DFT results

Formula	Space group	System	Method	Remark	Result
Sr2Ag2ZrS5	C2/m	V_Ag^{×}, pure-element reservoirs, 30-atom supercell	r2SCAN	-	E_form 0.92 eV
PrAlH6	R-3m	(11-20) surface, 6.3 Å film	HSE03	-	E_vac − E_VBM 6.02 eV
PtAu3	I4/mmm	-	HSE06	doubtful: it includes the strain energy of another functional's geometry	ΔEf 0.00 eV per atom
Ti6Rh7Al16	Fm-3m	-	HSE06	-	ΔEf -0.90 eV per atom
Ti4C2SnPb	P2/m	-	PBEsol	-	isotropic aggregate VP 5.417 km s⁻¹; transverse sound velocity vt of the polycrystalline aggregate 2.955 km s⁻¹; Debye temperature ΘD from the average sound velocity 397.6 K
NbW3	Fm-3m	Nb_W^{×} (next to 4 Nb and 4 W), 32-atom cell, W-rich growth conditions	rev-vdW-DF2	doubtful: it includes the strain energy of another functional's geometry	E_form 0.25 eV
Ga6AlAs4Sb3	Cm	Bi_Sb (site 3 of 3), 1 in every 9 substituted	MACE-MPA-0 (machine-learned potential)	-	substitution energy E_sub 0.51 eV
Sc2IrCu	P4/mmm	neutral Cu vacancy, 32-atom cell	r2SCAN	-	DOS within ~0.4 eV of EF 0.567 states/eV per atom